First-principles data

InMe3 adsorbed on Si(100)-(2×1), with one F on each dimer atom, coverage 0.85 per nm², reacted: split into InC2H6F (with F from the surface, unbound) and CH3 (on Si), 1 In-C bond opened by ωB97M-V//r²SCAN+rVV10 (remark: not checked against measurements; other products may be lower) -> reactive adsorption energy from the gas (negative if exothermic) -1.77 eV
EtSH adsorbed on dried amorphous SiO2, with strained, exposed Si and 1.4 free OH per nm², coverage 0.69 per nm², reacted: split into C2H5S (on Si) and H (on O), 1 S-H bond opened by rev-vdW-DF2//r²SCAN+rVV10 (remark: the same calculation in r2SCAN+rVV10 missed its lab check; one small patch, and a learned potential made the glass; the surface is metastable, as it has a lower form; other products may be lower) -> reactive adsorption energy from the gas (negative if exothermic) -1.05 eV